Crystal & Space group & System & Method & Remark & Result \\
\hline
one Sr atom on freestanding single-layer h-BN with an isolated N monovacancy & - & where it lands from above, in a periodic sheet of 71 atoms & HSE06+rVV10 on r2SCAN+rVV10 geometries & - & energy of the highest occupied state referenced to the atom-side vacuum level -3.35 eV; LUMO level, with the atom-side vacuum level as zero -2.30 eV \\
Rh & Fm$\bar{3}$m, no. 225 & A-type step on the (111) surface, unreconstructed, one layer high, from the vicinal (557) surface with terraces 13.1 Å wide & DFT (PBEsol) & such dipoles came out smaller than the few measured ones & step-edge dipole p$_{step}$ per unit cell along the step (positive if the work function drops) 0.151 D \\